Calculations on the (111) surface plane of fluorite-type NiSi2 (6.3 Å thick film) with DFT-LDA yield a density of states within about 0.2 eV of the Fermi level of 0.462 states/eV per atom.

With r2SCAN meta-GGA, we obtain for the (001) surface plane of CoNiGeSi in P2_1/m (5.9 Å thick film) a density of states within about 0.2 eV of the Fermi level of 0.475 states/eV per atom.

With DFT-LDA, we obtain for the (10-10) surface plane of sudburyite (PdSb) (10.5 Å thick film) a density of states within about 0.2 eV of the Fermi level of 0.621 states/eV per atom.

With GGA-PBEsol, we obtain for the (100) surface plane of NaMnP in P4/nmm (9.3 Å thick film) a density of states within about 0.2 eV of the Fermi level of 0.526 states/eV per atom, a spin polarisation near the Fermi level of -40.85 % and a largest spin moment on one atom of 2.491 μB.

Calculations on a two-dimensional structure of CuSnS2 in P4mm (5-layer slab) with DFT-LDA yield a density of states within about 0.2 eV of the Fermi level of 0.330 states/eV per atom.

Calculations on the (110) surface plane of B2 YRh in Pm-3m (19.1 Å thick film) with rev-vdW-DF2 yield a density of states within about 0.2 eV of the Fermi level of 0.617 states/eV per atom.

With GGA-PBE, we obtain for the (110) surface plane of GeCo in Pm-3m (10.4 Å thick film) a density of states within about 0.2 eV of the Fermi level of 0.609 states/eV per atom, a spin polarisation near the Fermi level of -6.34 % and a largest spin moment on one atom of 0.767 μB.

With RPBE, we obtain for the (100) surface plane of NaAlGe in P4/nmm (6.3 Å thick film) a density of states within about 0.2 eV of the Fermi level of 0.307 states/eV per atom.

With GGA-PBE, we obtain for the (111) surface plane of K2PtCl6-type Rb2WCl6 (5.7 Å thick film) a density of states within about 0.2 eV of the Fermi level of 1.312 states/eV per atom.

Calculations on the (11-20) surface plane of L11 NiCu in R-3m (5.0 Å thick film) with GGA-PBE yield a density of states within about 0.2 eV of the Fermi level of 1.243 states/eV per atom, a spin polarisation near the Fermi level of -64.61 % and a largest spin moment on one atom of 0.490 μB.

With GGA-PBE, we obtain for a (010) slab of Ba2AlSb (thickness ≈ 10 Å, indices referred to the ordered cell, As substituted for the outermost Sb) a density of states within about 0.2 eV of the Fermi level of 0.901 states/eV per atom.

With GGA-PBEsol, we obtain for the (110) surface plane of InPbTe2 in P4/mmm (9.5 Å thick film) (remark: doubtful) a density of states within about 0.2 eV of the Fermi level of 0.338 states/eV per atom.

With GGA-PBEsol, we obtain for NiAl4 in I4/m a density of states within about 0.2 eV of the Fermi level of 0.400 states/eV per atom.

With GGA-PBE, we obtain for the (010) surface of WNbO4 in Cmmm (7.0 Å film) a density of states within about 0.2 eV of the Fermi level of 0.464 states/eV per atom.

With r2SCAN meta-GGA, we obtain for a (010) slab of TiNbO4 (approximately 10 Å in thickness, {110}-oriented with respect to the parent tetragonal axes) a density of states within about 0.2 eV of the Fermi level of 0.598 states/eV per atom.

With r²SCAN+rVV10, we obtain for ZrTiGe2Si2 in F222 a density of states within about 0.2 eV of the Fermi level of 0.324 states/eV per atom.

Calculations on the (11-20) surface plane of Hf3TiC4 in R-3m (4.8 Å thick film) with GGA-PBE yield a density of states within about 0.2 eV of the Fermi level of 0.469 states/eV per atom.

Calculations on LaNi2Si in R-3m with GGA-PBE yield a density of states within about 0.2 eV of the Fermi level of 0.723 states/eV per atom and a mean Fermi velocity of 4.253 10⁵ m/s.

Calculations on the (100) surface of Ni2MnGa in I4/mmm (3.7 Å film) with GGA-PBEsol yield a density of states within about 0.2 eV of the Fermi level of 0.587 states/eV per atom, a spin polarisation near the Fermi level of -8.04 % and a largest spin moment on one atom of 3.708 μB.

With r2SCAN meta-GGA, we obtain for the (111) surface plane of AuIn2 in Fm-3m (15.1 Å thick film) a density of states within about 0.2 eV of the Fermi level of 0.395 states/eV per atom.

Calculations on a (11-20) film of MoB2 (about 11 Å thick, with Nb for the outermost Mo) with rev-vdW-DF2 yield a density of states within about 0.2 eV of the Fermi level of 0.440 states/eV per atom.

Calculations on the (110) surface of AgPb in Pm-3m (10.4 Å film) with WC yield a density of states within about 0.2 eV of the Fermi level of 0.511 states/eV per atom.

With GGA-PBE, we obtain for the (11-20) surface plane of TaNbN2 in P-6m2 (4.4 Å thick film) a density of states within about 0.2 eV of the Fermi level of 0.716 states/eV per atom.

Calculations on the (100) surface plane of γ-MoNi3 (8.3 Å thick film) with PW91 yield a density of states within about 0.2 eV of the Fermi level of 0.863 states/eV per atom.